Relaxed structures from a DFT study of a free-standing (110) film of 6 cation layers cut from rutile (P42/mnm) TiO2; 2×1 cell, bare, doped with 1 Mg for Ti and 1 O vacancy per 38 Å² cell

They can include metastable forms, forms that only their symmetry keeps from distorting, and reference structures, such as a clean host or a free molecule. Many lattices were held, and may come from another functional. Learned potentials proposed many of the starting structures, and made any amorphous part.

A film (1 Mg, 47 O and 23 Ti atoms), relaxed in r2SCAN+rVV10:
71
Lattice="5.9013 0 0 0 6.4826 0 0 0 32.8" pbc="T T F"
O 0.001 3.228 6.994
O 2.952 3.228 6.995
O 1.476 1.205 8.147
O 4.427 1.205 8.147
Ti 1.476 3.227 8.054
Ti 4.428 3.227 8.054
O 1.476 5.248 8.152
O 4.427 5.248 8.152
Ti 0.001 6.468 8.484
Ti 2.952 6.469 8.487
O 0.001 3.226 9.544
O 2.951 3.226 9.54
O 0.001 6.473 10.278
O 2.952 6.473 10.277
Ti 0.001 3.228 11.374
Ti 2.952 3.228 11.364
O 1.477 1.944 11.535
O 4.426 1.944 11.534
O 1.477 4.519 11.529
O 4.425 4.519 11.529
Ti 1.471 6.469 11.673
Ti 4.432 6.469 11.672
O 0.001 6.472 12.826
O 2.952 6.472 12.831
O 0 3.24 13.535
O 2.951 3.239 13.529
Ti 1.48 3.239 14.735
Ti 4.411 3.239 14.727
O 1.478 1.255 14.804
O 4.425 1.255 14.805
O 1.479 5.223 14.812
O 4.425 5.223 14.813
Ti 2.948 0.009 14.889
Ti 5.899 6.47 14.946
O 0.003 3.239 16.078
O 2.952 3.239 16.083
O 0.005 0.007 16.808
O 2.951 0.009 16.807
Ti 5.895 3.25 17.959
Ti 2.943 3.254 18.041
Ti 1.507 0.012 18.117
Ti 4.387 0.012 18.117
O 1.475 1.973 18.069
O 4.434 1.972 18.064
O 1.474 4.525 18.061
O 4.433 4.526 18.057
O 0.001 0.007 19.345
O 2.953 0.008 19.338
O 2.962 3.257 20.038
O 5.899 3.258 20.033
Ti 5.895 0.018 21.228
O 1.474 1.272 21.341
O 4.43 1.273 21.341
Ti 1.393 3.26 21.331
Ti 4.431 3.26 21.256
O 1.475 5.242 21.345
O 4.43 5.241 21.345
Ti 2.943 0.017 21.521
O 0.004 3.256 22.554
O 2.951 3.256 22.605
O 0.003 0.016 23.322
O 2.952 0.017 23.379
Ti 2.955 3.256 24.441
Ti 1.344 0.015 24.592
Ti 4.56 0.016 24.588
Mg 0.002 3.257 24.596
O 1.606 1.926 24.829
O 4.302 1.927 24.829
O 1.605 4.587 24.828
O 4.3 4.588 24.828
O 0.001 0.015 25.806

A film (1 Mg, 47 O and 23 Ti atoms), relaxed in r2SCAN+rVV10:
71
Lattice="5.9013 0 0 0 6.4826 0 0 0 32.9" pbc="T T F"
O 0 3.264 6.983
O 2.951 3.264 6.984
Ti 1.475 3.265 8.042
Ti 4.426 3.265 8.042
O 1.476 1.245 8.158
O 4.426 1.245 8.158
O 1.476 5.285 8.157
O 4.426 5.285 8.157
Ti 0 0.024 8.499
Ti 2.951 0.024 8.497
O 0.001 3.264 9.531
O 2.951 3.264 9.532
O 0.001 0.022 10.287
O 2.951 0.022 10.287
Ti 0.001 3.266 11.35
Ti 2.952 3.266 11.35
O 1.476 1.98 11.532
O 4.427 1.98 11.532
O 1.476 4.548 11.532
O 4.427 4.548 11.532
Ti 1.478 0.025 11.693
Ti 4.425 0.025 11.693
O 0.001 0.023 12.841
O 2.952 0.023 12.839
O 0.001 3.264 13.533
O 2.952 3.264 13.533
Ti 1.477 3.265 14.706
Ti 4.429 3.265 14.707
O 1.475 1.286 14.823
O 4.429 1.286 14.823
O 1.475 5.242 14.821
O 4.429 5.242 14.821
Ti 0.001 0.023 14.956
Ti 2.951 0.023 14.984
O 0.001 3.264 16.083
O 2.951 3.264 16.081
O 0 0.02 16.828
O 2.951 0.02 16.828
Ti 2.95 3.261 17.945
Ti 5.9 3.261 17.948
O 1.477 1.995 18.083
O 4.425 1.995 18.083
O 1.476 4.528 18.086
O 4.424 4.528 18.085
Ti 1.453 0.019 18.192
Ti 4.443 0.019 18.192
O 2.95 0.02 19.373
O 5.9 0.019 19.36
O 2.951 3.257 20.081
O 5.9 3.257 20.074
Ti 1.472 3.24 21.248
Ti 4.427 3.24 21.242
O 1.469 1.296 21.358
O 4.432 1.292 21.371
O 1.472 5.219 21.358
O 4.431 5.222 21.371
Ti 2.953 6.478 21.403
Ti 0.004 0.011 21.643
O 5.897 3.259 22.623
O 2.953 3.256 22.656
O 2.944 0.018 23.283
O 0.035 0.015 23.43
Ti 5.877 3.26 24.441
Ti 2.981 3.255 24.476
Ti 1.734 0.017 24.642
Mg 4.39 0.016 24.653
O 1.449 2.02 24.801
O 4.44 2.045 24.807
O 1.45 4.496 24.799
O 4.439 4.47 24.809
O 2.843 0.016 25.917

A film (1 Mg, 47 O and 23 Ti atoms), relaxed in r2SCAN+rVV10:
71
Lattice="5.9013 0 0 0 6.4826 0 0 0 32.9" pbc="T T F"
O 0.016 3.231 7.006
O 2.967 3.231 7.007
Ti 1.491 3.231 8.065
Ti 4.442 3.231 8.065
O 1.492 1.211 8.178
O 4.442 1.211 8.179
O 1.492 5.251 8.18
O 4.442 5.251 8.18
Ti 0.016 6.473 8.521
Ti 2.967 6.473 8.521
O 0.016 3.231 9.556
O 2.966 3.231 9.554
O 0.016 6.475 10.311
O 2.966 6.475 10.311
Ti 0.014 3.233 11.376
Ti 2.965 3.233 11.371
O 1.491 1.948 11.556
O 4.441 1.948 11.555
O 1.49 4.518 11.554
O 4.44 4.518 11.554
Ti 1.492 6.474 11.717
Ti 4.441 6.474 11.716
O 0.015 6.474 12.866
O 2.966 6.474 12.866
O 2.965 3.236 13.549
O 0.013 3.237 13.551
Ti 1.492 3.234 14.726
Ti 4.432 3.234 14.728
O 1.489 1.256 14.845
O 4.44 1.256 14.847
O 1.489 5.216 14.849
O 4.44 5.216 14.852
Ti 0.014 6.476 14.991
Ti 2.963 6.477 14.997
O 0.015 3.235 16.088
O 2.963 3.237 16.099
O 0.018 0.001 16.86
O 2.96 0.003 16.862
Ti 0.013 3.243 17.942
Ti 2.963 3.245 17.991
O 1.49 1.972 18.102
O 4.441 1.972 18.091
O 1.485 4.514 18.095
O 4.444 4.515 18.084
Ti 1.485 0.003 18.222
Ti 4.441 0.003 18.21
O 0.006 0.013 19.41
O 2.969 6.471 19.413
O 0.003 3.251 20.034
O 2.981 3.253 20.069
Ti 4.458 3.255 21.222
Ti 1.424 3.254 21.264
O 1.51 1.276 21.362
O 4.408 1.277 21.423
O 1.47 5.225 21.375
O 4.447 5.226 21.422
Ti 0.011 0.028 21.541
Ti 2.952 0.003 21.509
O 0.047 3.207 22.54
O 2.954 3.293 22.624
O 0.068 0.077 23.407
O 2.852 6.413 23.432
Ti 3.182 3.545 24.371
Mg 5.843 3.205 24.452
O 4.51 4.663 24.725
O 4.228 2.1 24.796
Ti 1.402 6.084 24.833
Ti 4.33 0.18 24.862
O 1.53 4.161 25.009
O 0.026 0.217 25.847
O 2.824 0.065 25.894

A film (1 Mg, 47 O and 23 Ti atoms), relaxed in r2SCAN+rVV10:
71
Lattice="5.9013 0 0 0 6.4826 0 0 0 33.2" pbc="T T F"
O 0 3.237 6.988
O 2.951 3.237 6.988
Ti 1.475 3.237 8.048
Ti 4.426 3.237 8.048
O 1.477 1.215 8.137
O 4.425 1.215 8.137
O 1.477 5.259 8.136
O 4.426 5.259 8.136
Ti 0 6.478 8.472
Ti 2.951 6.478 8.465
O 0.001 3.237 9.533
O 2.952 3.237 9.535
O 0 6.477 10.262
O 2.953 6.476 10.262
Ti 0.001 3.236 11.363
Ti 2.952 3.236 11.366
O 1.476 1.946 11.517
O 4.428 1.946 11.519
O 1.476 4.525 11.518
O 4.428 4.524 11.52
Ti 1.486 6.477 11.65
Ti 4.418 6.477 11.653
O 0.003 6.476 12.813
O 2.951 6.476 12.809
O 0.004 3.233 13.514
O 2.95 3.233 13.514
Ti 1.47 3.229 14.725
Ti 4.425 3.229 14.721
O 1.473 1.246 14.795
O 4.432 1.247 14.786
O 1.473 5.219 14.796
O 4.432 5.219 14.787
Ti 0 6.468 14.832
Ti 2.952 6.476 14.937
O 2.959 3.234 16.057
O 5.9 3.233 16.063
O 2.964 6.478 16.792
O 5.89 6.478 16.788
O 1.481 1.949 18.008
Ti 0.001 3.233 18.009
Ti 2.951 3.236 17.986
O 1.48 4.525 18.005
O 4.427 1.96 18.061
O 4.426 4.514 18.058
Ti 1.42 6.475 18.063
Ti 4.492 6.475 18.093
O 0.008 6.478 19.337
O 2.946 6.478 19.316
O 0.088 3.241 19.989
O 2.874 3.241 19.982
Ti 1.489 3.241 21.133
Ti 2.94 6.481 21.112
Mg 4.426 3.242 21.273
O 1.505 1.249 21.475
O 4.397 1.211 21.487
O 1.505 5.233 21.476
O 4.397 5.273 21.49
Ti 5.82 0.002 21.647
O 0.039 3.242 22.672
O 2.907 3.241 22.686
O 5.899 0.003 23.59
Ti 2.939 3.244 24.395
Ti 5.899 3.244 24.373
O 4.41 4.515 24.75
O 1.474 1.975 24.779
O 4.41 1.973 24.751
O 1.474 4.513 24.777
Ti 1.336 0.003 25.036
Ti 4.544 0.003 25.03
O 2.943 0.002 25.837
O 5.888 0.003 26.212

A film (1 Mg, 47 O and 23 Ti atoms), relaxed in r2SCAN+rVV10:
71
Lattice="5.9013 0 0 0 6.4826 0 0 0 33.3" pbc="T T F"
O 0.008 3.234 7.021
O 2.959 3.234 7.021
Ti 1.484 3.234 8.08
Ti 4.434 3.234 8.08
O 1.484 1.215 8.195
O 4.434 1.215 8.194
O 1.484 5.255 8.193
O 4.435 5.255 8.193
Ti 0.008 6.476 8.535
Ti 2.959 6.476 8.535
O 0.008 3.235 9.57
O 2.959 3.235 9.57
O 0.008 6.474 10.324
O 2.959 6.474 10.324
Ti 0.008 3.236 11.387
Ti 2.959 3.236 11.388
O 1.484 1.949 11.57
O 4.435 1.949 11.57
O 1.483 4.516 11.572
O 4.434 4.516 11.572
Ti 1.484 6.478 11.731
Ti 4.434 6.478 11.731
O 0.008 6.474 12.879
O 2.959 6.475 12.876
O 0.008 3.229 13.574
O 2.959 3.229 13.576
Ti 1.481 3.227 14.747
Ti 4.435 3.227 14.747
O 1.48 1.251 14.861
O 4.437 1.251 14.861
O 1.481 5.206 14.859
O 4.437 5.206 14.859
Ti 0.008 6.469 15.004
Ti 2.958 6.469 15.013
O 0.008 3.23 16.127
O 2.959 3.229 16.126
O 0.008 6.468 16.873
O 2.958 6.47 16.854
Ti 0.007 3.229 17.993
Ti 2.958 3.227 17.985
O 1.482 1.963 18.128
O 4.435 1.963 18.128
O 1.483 4.495 18.131
O 4.433 4.495 18.131
Ti 1.472 6.471 18.232
Ti 4.445 6.471 18.232
O 2.958 6.472 19.347
O 0.008 6.477 19.453
O 0.008 3.234 20.129
O 2.958 3.226 20.138
Mg 2.958 0.001 21.283
Ti 1.481 3.336 21.284
Ti 4.437 3.336 21.284
Ti 0.007 0.128 21.615
O 1.421 1.288 21.575
O 4.495 1.288 21.574
O 1.445 5.145 21.554
O 4.472 5.145 21.554
O 0.008 3.231 22.762
O 2.958 3.21 22.752
O 0.007 6.465 23.684
Ti 0.008 3.225 24.483
Ti 2.958 3.212 24.496
O 1.49 1.969 24.855
O 4.426 1.969 24.855
O 1.496 4.473 24.855
O 4.421 4.473 24.854
Ti 1.34 6.459 25.081
Ti 4.577 6.459 25.082
O 2.958 6.468 25.859
O 0.008 6.457 26.279

A film (1 Mg, 47 O and 23 Ti atoms), relaxed in r2SCAN+rVV10:
71
Lattice="5.9013 0 0 0 6.4826 0 0 0 33.3" pbc="T T F"
O 2.945 3.244 6.985
O 5.896 3.244 6.984
Ti 1.469 3.243 8.043
Ti 4.42 3.243 8.043
O 1.471 1.223 8.144
O 4.421 1.223 8.144
O 1.471 5.264 8.147
O 4.421 5.264 8.147
Ti 2.946 0.003 8.479
Ti 5.897 0.002 8.483
O 2.947 3.243 9.532
O 5.898 3.243 9.532
O 2.947 0.006 10.271
O 5.898 0.006 10.271
Ti 2.947 3.248 11.354
Ti 5.898 3.248 11.355
O 1.472 1.962 11.527
O 4.423 1.962 11.527
O 1.472 4.533 11.524
O 4.423 4.533 11.524
Ti 1.479 0.008 11.67
Ti 4.417 0.008 11.671
O 2.948 0.006 12.817
O 5.898 0.006 12.822
O 2.947 3.252 13.529
O 5.898 3.251 13.531
Ti 1.47 3.255 14.715
Ti 4.418 3.255 14.715
O 1.468 1.273 14.8
O 4.427 1.273 14.8
O 1.469 5.232 14.8
O 4.428 5.232 14.8
Ti 5.898 0.014 14.886
Ti 2.947 0.011 14.965
O 2.949 3.252 16.081
O 5.9 3.255 16.086
O 2.949 0.009 16.795
O 5.899 0.011 16.792
Ti 2.949 3.254 17.975
Ti 5.9 3.254 17.968
Ti 1.42 0.015 18.133
Ti 4.478 0.015 18.133
O 1.471 1.984 18.07
O 4.427 1.984 18.07
O 1.475 4.523 18.076
O 4.422 4.523 18.075
O 2.949 0.025 19.316
O 5.9 0.005 19.315
O 2.949 3.239 20.066
O 5.9 3.249 20.098
Ti 2.949 0.104 21.171
Ti 1.486 3.319 21.269
Ti 4.413 3.32 21.269
O 1.582 1.29 21.514
O 4.317 1.29 21.514
O 1.581 5.155 21.511
O 4.319 5.155 21.511
Mg 5.9 0 21.674
O 2.95 3.224 22.735
O 5.9 3.22 22.697
O 5.9 6.443 23.75
Ti 2.949 3.204 24.488
Ti 5.9 3.202 24.452
O 1.477 1.962 24.836
O 4.422 1.962 24.837
O 1.477 4.444 24.851
O 4.422 4.444 24.851
Ti 1.321 6.442 25.105
Ti 4.578 6.443 25.105
O 2.949 6.45 25.869
O 5.9 6.447 26.316

A film (1 Mg, 47 O and 23 Ti atoms), relaxed in r2SCAN+rVV10:
71
Lattice="5.9013 0 0 0 6.4826 0 0 0 32.9" pbc="T T F"
O 2.937 3.177 7.009
O 5.883 3.178 7.009
Ti 1.46 3.162 8.067
Ti 4.411 3.163 8.069
O 1.459 1.139 8.153
O 4.41 1.14 8.165
O 1.459 5.181 8.21
O 4.41 5.18 8.219
Ti 2.934 6.412 8.527
Ti 5.887 6.41 8.534
O 2.926 3.138 9.558
O 5.89 3.136 9.557
O 2.923 6.457 10.318
O 5.9 6.454 10.323
Ti 2.935 3.181 11.376
Ti 5.88 3.182 11.375
O 1.455 4.474 11.53
O 4.41 4.475 11.487
O 1.459 1.905 11.626
O 4.407 1.904 11.594
Ti 1.47 6.414 11.738
Ti 4.41 6.414 11.715
O 2.957 6.371 12.865
O 5.871 6.389 12.897
O 2.974 3.327 13.538
O 5.82 3.326 13.533
Ti 4.399 2.918 14.736
Ti 1.442 3.44 14.661
O 4.465 1.128 14.759
O 1.397 5.259 14.817
Mg 2.894 0.048 14.929
O 1.465 1.429 14.859
Ti 0.219 0.218 14.991
O 5.797 3.338 16.025
O 3.009 3.367 16.019
O 5.867 6.469 16.787
O 2.983 6.439 16.883
Ti 2.945 3.267 17.931
Ti 5.888 3.275 17.936
O 1.466 2.002 17.982
O 4.41 2.002 18.03
Ti 4.342 0.018 18.13
O 1.455 4.511 18.057
O 4.421 4.507 18.121
Ti 1.463 0.021 18.214
O 0.014 0.029 19.362
O 2.926 0.036 19.392
O 0 3.22 20.031
O 2.934 3.225 20.027
Ti 1.467 3.253 21.202
Ti 4.417 3.254 21.183
O 1.471 5.189 21.344
O 4.417 5.19 21.33
O 1.47 1.286 21.375
O 4.417 1.285 21.359
Ti 2.945 0.009 21.532
Ti 5.895 0.009 21.504
O 2.95 3.245 22.588
O 5.888 3.246 22.587
O 2.947 6.462 23.349
O 5.893 6.462 23.338
Ti 2.945 3.231 24.382
Ti 5.895 3.231 24.38
O 1.469 2.009 24.709
O 4.42 2.009 24.713
O 1.47 4.448 24.728
O 4.42 4.448 24.733
Ti 1.469 6.47 24.829
Ti 4.423 6.47 24.83
O 2.945 6.476 25.889
O 5.897 6.476 25.891

A film (1 Mg, 47 O and 23 Ti atoms), relaxed in r2SCAN+rVV10:
71
Lattice="5.9013 0 0 0 6.4826 0 0 0 33" pbc="T T F"
O 2.92 3.231 7.034
O 5.867 3.231 6.99
Ti 1.416 3.231 8.07
Ti 4.421 3.231 8.072
O 1.442 1.21 8.195
O 4.398 1.211 8.203
O 1.442 5.252 8.196
O 4.398 5.251 8.204
Ti 2.92 6.473 8.535
Ti 5.873 6.472 8.555
O 2.912 3.23 9.504
O 5.874 3.232 9.609
O 2.914 6.475 10.326
O 5.886 6.474 10.347
Ti 2.921 3.231 11.237
O 4.345 1.963 11.61
Ti 5.866 3.234 11.557
O 4.343 4.504 11.608
O 1.496 1.969 11.652
O 1.497 4.496 11.65
Ti 4.401 6.474 11.749
Ti 1.46 6.474 11.763
O 2.939 6.475 12.879
O 5.874 6.475 12.877
O 5.797 3.241 13.54
O 1.489 1.24 14.848
O 4.408 1.294 14.847
Mg 1.452 3.243 14.902
O 1.488 5.245 14.856
O 4.408 5.19 14.852
Ti 0.066 0.005 15.022
Ti 4.662 3.243 14.997
Ti 2.944 6.481 15.043
O 3.029 3.242 16.09
O 0.005 3.242 16.245
O 0.004 0.01 16.903
O 2.969 0.009 16.919
Ti 2.972 3.247 17.91
O 1.501 1.993 18.163
O 4.44 1.99 18.192
Ti 0.02 3.263 18.163
O 1.5 4.508 18.159
O 4.44 4.512 18.187
Ti 1.501 0.016 18.286
Ti 4.449 0.016 18.268
O 0.023 0.009 19.46
O 2.963 0.009 19.464
O 0.021 3.253 20.168
O 2.966 3.253 20.173
Ti 1.513 3.255 21.323
Ti 4.425 3.255 21.316
O 1.492 1.296 21.468
O 4.446 1.296 21.464
O 1.493 5.208 21.468
O 4.446 5.208 21.465
Ti 0.018 0.013 21.642
Ti 2.969 0.013 21.636
O 0.016 3.251 22.722
O 2.971 3.251 22.719
O 0.018 0.011 23.463
O 2.971 0.011 23.46
Ti 0.019 3.251 24.505
Ti 2.97 3.251 24.516
O 1.497 2.03 24.847
O 4.443 2.031 24.849
O 1.497 4.472 24.846
O 4.443 4.472 24.849
Ti 1.495 0.01 24.951
Ti 4.445 0.01 24.951
O 0.02 0.01 26.01
O 2.969 0.01 26.01
